Calculated properties

Q: What does HSE06 give for TiMgN₂ (R3̄m) (+2% biaxial strain in the (0001) plane)?
A: The out-of-plane strain ε⊥ for the (0001) orientation is -0.659 %.

Q: What does r2SCAN give for Zn₂SSe (R3m) (-1% biaxial strain in the (0001) plane)?
A: The out-of-plane strain ε⊥ for the (0001) orientation is 0.634 %.

Task: estimate the r2SCAN result for Mg₂SeTe (R3̄m) (-0.8% biaxial strain in the (0001) plane).
Answer: out-of-plane strain ε⊥ for the (0001) orientation 0.439 %

Q: What does r2SCAN give for GaInNAs (R3m) (-3% biaxial strain in the (0001) plane)?
A: The out-of-plane strain ε⊥ for the (0001) orientation is 1.648 %.

Q: What does r2SCAN give for CaCu4P2 (R-3m) (-0.5% biaxial strain in the (0001) plane)?
A: The out-of-plane strain ε⊥ for the (0001) orientation is 0.359 %.

Task: estimate the r2SCAN result for Nb₂Ta₂CN (P3m1) (+2% biaxial strain in the (0001) plane).
Answer: out-of-plane strain ε⊥ for the (0001) orientation -1.412 %

Q: What does PBEsol give for AlSb (P6₃/mmc) (-2% biaxial strain in the (0001) plane)?
A: The out-of-plane strain ε⊥ for the (0001) orientation is 2.637 %.

Q: What does r2SCAN+D3(BJ) give for InS (R3̄m) (-1% biaxial strain in the (0001) plane)?
A: The out-of-plane strain ε⊥ for the (0001) orientation is 0.707 %.

Task: estimate the r2SCAN result for HfNiP (P-6m2) (-1.2% biaxial strain in the (0001) plane).
Answer: out-of-plane strain ε⊥ for the (0001) orientation 1.115 %

Q: What does r2SCAN+rVV10 give for Mo₂STe₃ (P3̄m1) (-2% biaxial strain in the (0001) plane)?
A: The out-of-plane strain ε⊥ for the (0001) orientation is 1.028 %.

Q: What does HSE06 give for Mn₂SrBa₂O₈ (R3̄m) (+0.75% biaxial strain in the (0001) plane)?
A: The out-of-plane strain ε⊥ for the (0001) orientation is -0.535 %.

Task: estimate the r2SCAN+D3(BJ) result for Sn₄HfS₆Se₄ (P3m1) (+1.5% biaxial strain in the (0001) plane).
Answer: out-of-plane strain ε⊥ for the (0001) orientation -1.106 %